First-principles data

Compound; Space group; System; Theory; Remark; Result
ordered Hf0.5Zr0.5O2; Pc, monoclinic; -; HSE06+BSE; -; "binding energy of the lowest direct exciton 0.592 eV; energy of the lowest bright exciton 5.288 eV; refractive index at 589 nm with excitons 2.299"
TaV3C4; Pm-3m, cubic; -; RPA@r2SCAN; -; energy of mixing from TaC and VC in the Fm-3m structure 25.17 meV/atom
Cs4Au2PAs; Amm2, orthorhombic; -; DFT (PBEsol); -; lowest optical phonon at the zone centre (negative if imaginary) 32.74 cm⁻¹
LiBaOH; P4/nmm, tetragonal; -; HSE06 hybrid DFT; doubtful: it includes the strain energy of another functional's geometry; energy of formation -1.5 eV/atom
tetragonal PdO; P42/mmc; +2% uniaxial strain along [001]; OFR2; -; "energy relative to the unstrained cell 2.858 meV/atom; uniaxial stress, positive in tension 3.479 GPa"
BaCu; P63/mmc, hexagonal; -; WC; -; density of states within about 0.4 eV of the Fermi level 0.771 states/eV per atom
RuZnGa2; P4/mmm, tetragonal; -; DFT (PBEsol); -; energy of formation -0.1 eV/atom
ScCdAlO4; R3m, rhombohedral; -; DFT-LDA; -; volume 11 Å³/atom